Simulation summary

Q: What does scalar-relativistic MP2 give for a pair of neutral Li and Hf atoms in vacuum (lowest state found, impact parameter b = 0, vs. Ecm) (remark: not checked against measurements)?
A: The r_min(E = 300 eV) is 0.528 angstrom, the r_min(E = 1000 eV) is 0.345 angstrom and the r_min(E = 3000 eV) is 0.2174 angstrom.